Simulation summary

- tetragonal K2 Mo1 O6 Ru1 (P4/mmm, No. 123), neutral O vacancy (next to 2 Ru), 30-atom simulation cell: DFT-PBE average outward breathing displacement of the defect's nearest neighbours 0.132 Å, largest displacement of a host atom 0.245 Å